First-principles data

Ni₇Cr in P6̄m2 by r2SCAN -> Drude plasma energy ħΩ_p 3.77 eV, √⟨v_F²⟩ 2.14 ×10⁵ m/s, ρλ 8.59 ×10⁻¹⁶ Ω m², ωp,min 3.29 eV, maximum plasma frequency 3.99 eV, ρ × λ (best axis) 7.99 ×10⁻¹⁶ Ω m²
CuNi₂Ba in R3̄m by r2SCAN -> Drude plasma energy ħΩ_p 4.36 eV, √⟨v_F²⟩ 4.99 ×10⁵ m/s, ρλ 13.5 ×10⁻¹⁶ Ω m², ωp,min 2.04 eV, maximum plasma frequency 5.14 eV, ρ × λ (best axis) 9.71 ×10⁻¹⁶ Ω m²
Rh2NiSb in I4/mmm by r2SCAN -> Drude plasma energy ħΩ_p 3.01 eV, √⟨v_F²⟩ 2.67 ×10⁵ m/s, ρλ 17.8 ×10⁻¹⁶ Ω m², ωp,min 2.70 eV, maximum plasma frequency 3.55 eV, ρ × λ (best axis) 15.4 ×10⁻¹⁶ Ω m²
Sc5SiSe4 in I4/m by r2SCAN -> Drude plasma energy ħΩ_p 4.00 eV, √⟨v_F²⟩ 5.04 ×10⁵ m/s, ρλ 16.4 ×10⁻¹⁶ Ω m², ωp,min 3.62 eV, maximum plasma frequency 4.67 eV, ρ × λ (best axis) 13.2 ×10⁻¹⁶ Ω m²